Calculated properties

1. Sc2PtSe [Cmcm]: DFT (r2SCAN) electrons per atom (filled shells, Sc 3d) 1.8, band centre from the Fermi level (filled shells, Sc 3d) -2.81 eV, electrons per atom (filled shells, Pt 5d) 9.0, band centre from the Fermi level (filled shells, Pt 5d) -3.62 eV, electrons per atom (filled shells, Se 4p) 4.8, band centre from the Fermi level (filled shells, Se 4p) -4.69 eV
2. ScRh2IrB [P4/mmm]: DFT (r2SCAN) electrons per atom (filled shells, B 2p) 2.5, band centre from the Fermi level (filled shells, B 2p) -5.04 eV